Simulation summary

Crystal, Space group, Functional, Highest magnetic moment on any atom [μB], μ_0M [T], Absolute value of the spin polarization at E_F [%]
Li2Ba2Tl, "C2/c, monoclinic", r²SCAN, 0.11, 0.06, 92